Task: estimate the DFT-PBEsol result for monoclinic TaP2 (tantalum diphosphide) (C2/m, No. 12).
Answer: mean first-shell distance at the P site 2.582 angstrom